crystal	symmetry	method	elastic constant C<sub>33</sub> [GPa]	elastic constant C<sub>44</sub> [GPa]	Voigt-Reuss-Hill Poisson ratio ν<sub>VRH</sub>	polycrystalline longitudinal sound velocity [km s⁻¹]	aggregate shear-wave velocity V<sub>S</sub> [km s⁻¹]	Debye temperature from elastic constants [K]
Al4AsBi3	R3m	PBEsol	94.02	21.99	0.280	3.772	2.084	223.6